* KLaCu2Sb2S6 (Pmn21): DFT-r2SCAN density ρ 4.29 g cm⁻³, energy above the convex hull of competing phases 6 meV atom⁻¹, cohesive energy 3.91 eV/atom
* Zr2Ta2C3 (C2/m): DFT-r2SCAN heat of formation -0.9 eV/atom
* (100)-oriented trirutile MgSb2O6 surface: DFT-r2SCAN r2SCAN-calculated energy of nondissociative adsorption of CH4 -0.11 eV
* ThSi2N2 (P-3m1): r²SCAN+D4 shear modulus μ 72 GPa, modulus of elasticity 187 GPa
* (10-1)-oriented Rb2PtGe2 surface (P-1): r²SCAN+rVV10 work function φ 1.6 eV
* Lu15MgTi7SbO40 (P1): r²SCANh atomic volume 14 Å3/atom
* LiSr7Ir16O48 (Cm): DFT-r2SCAN density ρ 7.40 g cm⁻³, energy above the convex hull of competing phases 33 meV atom⁻¹, cohesive energy 5.01 eV/atom
* cubic YHO (F-43m): r²SCAN+U ΔSCF, scaled to measurement estimated E_abs (Ce³⁺, lowest 4f→5d) 2.48 eV
* Mg6Ir2O9 (P-31m): DFT-HSE06 theoretical Eg^dir 3.79 eV, theoretical E_gap with SO coupling 3.57 eV
* LaNiC2 (Amm2): optB86b-vdW heat of formation -0.3 eV/atom
* Mo4SeS7 (P63mc): the study of doping limits (r²SCAN+rVV10, against HSE06's band edges) E_pin(p-type) − E_VBM -1.26 eV, n-type doping limit below the CBM -0.98 eV
* Ti2VN3 (Immm): DFT-r2SCAN atomic volume 9 Å3/atom
* Hf21HgGe2C14Sb12 (R-3): DFT-r2SCAN theoretical band gap 0.0 eV
* Zr9Ta3Pd32Al14 (R3m), hydrogen interstitial defect: DFT-r2SCAN Eb of one added H atom 0.67 eV, ΔV on adding one H atom -0.2 Å³, change in total magnetic moment of the cell on adding one H atom 0.00 μB
* RhSnF7 (Pnna): DFT-r2SCAN heat of formation -2.2 eV/atom
* Rb2MgCl4 (I4/mmm), hydrogen interstitial defect: the study of a defect (r²SCAN, against HSE06's band edges) E_form (mid-gap Fermi level, growth conditions favoring the defect) 2.23 eV, formation energy of interstitial H⁺ with the Fermi level at the valence band maximum -0.89 eV
* VP2O7 (C2/c): r²SCAN+U heat of formation -2.4 eV/atom
* Sc2Zr3N6 (C2/m), (131) surface: DFT-r2SCAN surface energy per unit area 1.2 J m-2
* Ba2IrO4 (C2/c): DFT-r2SCAN density ρ 7.83 g cm⁻³, energy above the convex hull of competing phases 5 meV atom⁻¹, cohesive energy 5.36 eV/atom, electronic density of states at the Fermi level N(EF) 0.31 per eV per atom
* FeNiSi2 (P21): DFT-r2SCAN shear modulus μ 127 GPa, modulus of elasticity 314 GPa
* Sr3Bi4O9 (P1): r²SCAN+rVV10 atomic volume 18 Å3/atom
* Ir6In3SbS4 (P2/m): DFT-HSE06 theoretical Eg^dir 0.72 eV, theoretical E_gap with SO coupling 0.30 eV, density ρ 11.61 g cm⁻³
* SrB2O4 (Pbcn): DFT-HSE06 theoretical Eg^dir 7.04 eV
* BaCu2SnS4 (P3121): DFT-r2SCAN net magnetization 0.0 μ_B/atom
* Pb6Zr15N10 (P-3m1): r²SCAN, harmonic lowest optical phonon frequency ω_opt(Γ) in r2SCAN (< 0 if imaginary) 7 cm⁻¹, highest Γ-point phonon frequency without LO-TO splitting (r2SCAN) 491 cm⁻¹, r2SCAN frequency of the softest cell-doubling mode (imaginary shown as negative) -5 cm⁻¹, maximum phonon wavenumber at the r2SCAN level 497 cm⁻¹
* Li2BeB4C4 (P21/m): DFT-HSE06 theoretical Eg^dir 1.36 eV
* Hf3Zr3W4N6S8Cl4F2 (P3): DFT-r2SCAN atomic volume 19 Å3/atom
* Gd2Cr3O12 (C2/c): DFT-r2SCAN heat of formation -2.4 eV/atom
* Sr4Ga2HfWO12 (P4/m): r²SCAN, harmonic lowest optical phonon frequency ω_opt(Γ) in r2SCAN (< 0 if imaginary) -30 cm⁻¹, highest Γ-point phonon frequency without LO-TO splitting (r2SCAN) 851 cm⁻¹, r2SCAN frequency of the softest cell-doubling mode (imaginary shown as negative) 19 cm⁻¹, r²SCAN minimum phonon frequency (negative if imaginary, otherwise set to 0) -30 cm⁻¹, maximum phonon wavenumber at the r2SCAN level 851 cm⁻¹
* CuMg2BS4 (Pmn21): DFT-r2SCAN shear modulus μ 31 GPa, modulus of elasticity 82 GPa
* K2Ba (P63/mmc): r²SCAN+rVV10 (remark: the magnetic order is undecided) maximum local magnetic moment 0.05 μB, net magnetization 0.01 T
* Cs8Ta5V3N16 (P-43m): DFT-r2SCAN net magnetization 0.0 μ_B/atom